Calculated properties

TiC in Fm-3m, Ga diffusing interstitially by optB86b-vdW on r2SCAN geometries (remark: not checked against measurements) → activation energy for migration in three dimensions 3.16 eV, solution energy at the highest saddle point, relative to bulk Ga 9.18 eV, relative energy of the true interstitial configuration, referenced to the most stable configuration with the atom on a host site 1.31 eV, direct interstitial hopping barrier (no intermediate substitutional configuration) 1.85 eV
RhSi in Pnma, Nb diffusion by exchange with a vacancy, on Rh's site, paired with a vacancy of Rh, axes b < a < c by r2SCAN (remark: not checked against measurements; an upper bound; activation energies built on it missed their lab check) → Em along [010] 2.83 eV, Em (3D), upper bound 3.06 eV, peak energy of the highest impurity–vacancy exchange step, measured from the most strongly bound impurity–vacancy pair 1.84 eV
MoP in P-6m2, Ni diffusion by exchange with a vacancy, on P's site, paired with a vacancy of P by optB86b-vdW on r2SCAN geometries (remark: not checked against measurements; an upper bound; activation energies built on it missed their lab check) → activation energy for migration within the (001) plane 1.82 eV, Em (3D), upper bound 3.48 eV, peak energy of the highest impurity–vacancy exchange step, measured from the most strongly bound impurity–vacancy pair 0.89 eV
diffusion of the pair of substitutional Ti and a vacancy on Si sites along the (211) twin boundary in C11b MoSi2 by r2SCAN (remark: not checked against measurements) → activation energy for migration along [1-20] 2.90 eV, activation energy for migration along [21-5] 3.29 eV, minimum migration barrier over directions, relative to the bulk value 1.79 eV
Ti3SiC2 in P63/mmc, Mg migration by the interstitial mechanism by PBEsol on r2SCAN geometries (remark: not checked against measurements; a lower, disordered structure isn't counted) → activation energy for migration within the (001) plane 0.16 eV, solution energy at the highest saddle point, relative to bulk Mg 2.75 eV
diffusion of the pair of substitutional Si and a vacancy on Rh sites along the Σ3 (112)[1-10] symmetric tilt grain boundary in CsCl-type RhAl by RPBE (remark: not checked against measurements; the defect's lowest form includes an antisite, and might come apart; a path might leave an antisite behind) → activation energy for migration along [1-10] 3.17 eV, activation energy for migration along [11-1] 3.30 eV, minimum migration barrier over directions, relative to the bulk value 0.07 eV, migration barrier in the easiest direction minus the bulk's, plus the segregation energy -1.39 eV
Ti2N in P42/mnm, Bi diffusion by exchange with a vacancy, on Ti's site, paired with a vacancy of Ti by PBEsol on r2SCAN geometries (remark: not checked against measurements; activation energies built on it missed their lab check) → Em along [001] 3.04 eV, Em (3D), upper bound 3.56 eV, peak energy of the highest impurity–vacancy exchange step, measured from the most strongly bound impurity–vacancy pair 3.04 eV
TiB2 in P6/mmm, Ir diffusing interstitially by RPBE on r2SCAN geometries (remark: not checked against measurements) → activation energy for migration within the (001) plane 1.69 eV, Em (3D), upper bound 2.82 eV, relative energy of the true interstitial configuration, referenced to the most stable configuration with the atom on a host site 1.25 eV, direct interstitial hopping barrier (no intermediate substitutional configuration) 0.43 eV
cubic Y2O3 in Ia-3, Fe migration by the interstitial mechanism, path: the lowest for long-range travel, charge +3 by r2SCAN (remark: not checked against measurements) → barrier height for migration 1.37 eV, volume of migration, defined as +∂Em/∂p -2.3 Å3
Ti2AlN in P63/mmc, Ir migration by the vacancy mechanism, on Al's site, paired with a vacancy of Al by optB86b-vdW on r2SCAN geometries (remark: not checked against measurements; activation energies built on it missed their lab check) → activation energy for migration within the (001) plane 0.84 eV, peak energy of the highest impurity–vacancy exchange step, measured from the most strongly bound impurity–vacancy pair 0.84 eV
anatase TiO2, Zn diffusing interstitially, path: the lowest for long-range travel, charge +2 by PBEsol (remark: not checked against measurements) → barrier height for migration 0.59 eV, volume of migration, defined as +∂Em/∂p 2.4 Å3, dE_m/dε for in-plane biaxial strain, (001) plane (ε > 0 in tension) 59 meV/%, smallest signed change in migration barrier per unit tensile strain over all orientations, uniaxial stress along [100] -49 meV/%, maximum strain derivative of the migration barrier over orientations, uniaxial stress along [100] (tensile strain positive) 98 meV/%
TiSi2 in Cmcm, Rh diffusion by exchange with a vacancy, on Ti's site, paired with a vacancy of Ti, axes a < c < b by PBEsol on r2SCAN geometries (remark: not checked against measurements; activation energies built on it missed their lab check) → Em along [100] 4.34 eV, upper bound on the migration barrier within the (010) plane 4.79 eV, Em (3D), upper bound 6.41 eV, peak energy of the highest impurity–vacancy exchange step, measured from the most strongly bound impurity–vacancy pair 4.34 eV